Calculated properties

AlFe$_{10}$Ga$_5$ (Immm)
functional: PBEsol
E$_{form}$: -0.15 eV atom⁻¹

Cu2Ni (P-3m1)
functional: PET-OMat-S (machine-learned potential)
E$_{form}$: 0.00 eV atom⁻¹